Simulation summary

With r2SCAN meta-GGA, we obtain for Rh/Zn site exchange in gamma-Rh2Zn11 (charge: 0) an energy to exchange two nearby atoms of 0.24 eV.
With r²SCAN+rVV10 with HSE06 band edges, we obtain for H(i) in β-GaS a zero phonon line (hole capture at charge 0) of 1.46 eV and a relaxation energy (hole capture at charge 0) of 1.69 eV.
With r2SCAN meta-GGA, we obtain for a single sulfur impurity atom in SrPtIn in Pnma (remark: it replaces Pt; with a chemical potential of -1.48 eV for the replaced atom) a heat of solution from its element of -2.31 eV.
Calculations on the (001) PtCuIn4 surface in P4/mmm (terminated by half a layer of Cu over 2 In) with r2SCAN meta-GGA yield a surface energy of 1.0 J/m2.
Calculations on V(Ge) in Ge2S3 in Pnma (4c (0.05, 0.25, 0.16)) with r²SCAN+rVV10 with HSE06 band edges (remark: further charges may be stable) yield a transition level above valence band (0/-2) of 0.53 eV and a transition level below conduction band (0/-2) of 0.46 eV.
With HSE06 hybrid DFT, we obtain for the (100) LaNiBi surface in F-43m (terminated by half a layer of Ni over LaBi, from the bulk band edges) an ionization potential of 3.7 eV.
With DD-RSH-CAM, we obtain for H(i) in ilmenite-type ZnGeO3 a transition level above valence band (+1/0) of 5.82 eV and a transition level below conduction band (+1/0) of 0.02 eV.
Calculations on W on Nb's site in Ba3ZnNb2O9 in P-3m1 with r²SCAN with HSE06 band edges (remark: further charges may be stable) yield an emission width at 300 K (hole capture at charge 0) of 0.64 eV.
Calculations on the (001) GeV4Se8 surface in I-4m2 (terminated by 4 Se over 2 V) with r2SCAN meta-GGA yield a surface energy of 0.2 J/m2.
Calculations on H(i) in trirutile ZnSb2O6 with r²SCAN with HSE06 band edges yield a transition level above valence band (+1/0) of 2.74 eV and a transition level below conduction band (+1/0) of 0.02 eV.
With r²SCAN with HSE06 band edges, we obtain for F(O) in V2O3(SeO4)2 in C2/c (frac. coords [0.15, 0.12, 0.91], Wyckoff symbol 8f) (remark: further charges may be stable) an emission width at 300 K (hole capture at charge 0) of 0.62 eV.
With r²SCAN+U, we obtain for a substitutionally disordered alloy of CaV0.75Ti0.25O3 in Pnma a formation energy of -3.1 eV/atom.
With r2SCAN meta-GGA, we obtain for a small electron polaron in laurionite-type Pb(OH)I a trapping energy of 0.05 eV, a level below conduction band of 0.70 eV and a distortion energy of 0.65 eV.
Calculations on S(O)–Zr(Ga) in monoclinic Ga2O3 with PBE0 (remark: S_O–Zr_Ga(+5) may not be converged; the host may rearrange around S_O–Zr_Ga(+5); S_O(+4) may not be converged; the host may rearrange around S_O(+4)) yield a binding energy (positive if they attract) (S_O(+4) + Zr_Ga(+1) → S_O–Zr_Ga(+5)) of -1.50 eV.
Calculations on the (011) Ba3Al2Si2 surface in Immm (terminated by half a layer of Ba over Ba and Si) with r2SCAN meta-GGA yield a work function of 2.1 eV.
Calculations on C(O)–F(i) in monoclinic HfO2 in P21/c with PBE0 (remark: C_O–F_i(+3) can rearrange into a lower defect; C_O–F_i can rearrange into a lower defect) yield a metastable transition level above valence band (+3/+2) of 3.26 eV.